{"formula": "gaseous PtO2", "case": "name: platinum dioxide", "xc": "ωB97X-D3(BJ)", "zero-point energy [eV]": 0.129}
{"formula": "Si(100)-2×1 surface saturated with H–Si–Si–OH dimers, all oriented the same way within a row", "case": "C atom (in C5H9N2, which has no bond to the surface; bonded to H, C and N; one of 2 alike) of reacted 1,3-dimethylimidazol-2-ylidene (turned into C5H9N2 (with H from the slab, with no bond to the surface)), at a coverage of 0.85/nm²", "xc": "HSE06 ΔSCF on r2SCAN+rVV10 geometries", "remark": "not checked against measurements; other products may be lower; less sure, as electrons probably drifted into a level that the hole pulls down", "core-level C 1s binding-energy shift (relative to C bonded to H, C and N in gaseous IMe) [eV]": 0.84}
{"formula": "low quartz (SiO2)", "case": "O vacancy defect paired with a Hf-for-Si substitution, spin-polarized, total moment 0 μB at charge state +2 and 1 μB at charge state +1, not the lowest-energy structure but a metastable one at charge state +1", "xc": "HISS", "remark": "it has rearranged away from the named sites; one charge is never the lowest (negative U); an unsure charge correction; this method missed its lab check", "(2+/+) level relative to the valence band maximum [eV]": 5.31, "(2+/+) level's depth below the conduction band minimum [eV]": 3.67}
{"formula": "Ca (free atom, neutral)", "case": "most stable state found in spin-polarized calculations", "xc": "scalar-relativistic r2SCAN", "net number of unpaired spins": 0.00, "highest occupied orbital energy [eV]": -3.83}